DFT results

β-Li3Sb, shear strain of +2.4% between the [110] and [001] directions / r²SCAN / energy relative to the unstrained cell 1.592 meV/atom / shear stress 1.213 GPa
Ta2HfC2Si in I4mm, #107 / PET-MAD-S 1.6 (machine-learned potential) / shear modulus (Hill average) 72.63 GPa / Young's modulus (Hill average) 193.1 GPa / elastic constant C11 322.9 GPa / elastic constant C12 156.8 GPa / elastic constant C13 144.0 GPa / elastic constant C33 211.7 GPa